r2SCAN+rVV10 run on free-standing (111) slab of polar orthorhombic (Pca21) Hf₀.₅Zr₀.₅O₂ with 5 cation layers, polar axis c, Hf and Zr in alternate planes, at +3% biaxial strain, with 1 × (OH⁻ added on the positive face and H⁺ added on the negative face) per 48 Å² cell (remark: not checked against measurements; sensitive to the arrangement of H; the k-mesh can miss a band edge) finished: electron affinity (from the bulk band edge, polarization's positive face) = 2.66 eV, electron affinity (from the bulk band edge, polarization's negative face) = 1.73 eV
r2SCAN+rVV10 run on a free-standing (001) film of 8 cation layers cut from monoclinic (P21/c) ZrO2, with 2 × (O replaced by 2 F) on each face per 27 Å² cell (remark: not checked against measurements; the k-mesh can miss a band edge) finished: electron affinity (from the bulk band edge, mean of both faces) = 5.20 eV